DFT results

crystal & case & functional & remark & cross section at the 1st of 2 maxima in the O K-edge NEXAFS spectrum [Mb] & O K-edge absorption cross section at the 2nd of 2 peaks [Mb] \\
\hline
amorphous InGaZnO4 & O atom (of a hydroxyl; neighbours Zn at 1.96 Å (which has 4 O), Zn at 2.14 Å (5 O), Ga at 2.30 Å (6 O); H at 0.983 Å; 0.98 Å from the defect) at interstitial H (charge +1; as a hydroxyl; nearest metals Ga at 2.5 Å, Zn at 2.5 Å, Zn at 2.7 Å, Ga at 2.8 Å and Ga at 3.0 Å), 1 eV broadening, energy scale calibrated to ZnO's measured peak & LAK with a full core hole on r2SCAN geometries & not checked against measurements; a learned potential made the glass; includes a lasting rearrangement of the glass & 0.98 & 1.24 \\